{"compound": "orthorhombic Au3In5Sb", "space_group": "Imm2", "method": "GGA-PBEsol", "enthalpy of formation [eV atom⁻¹]": -0.2}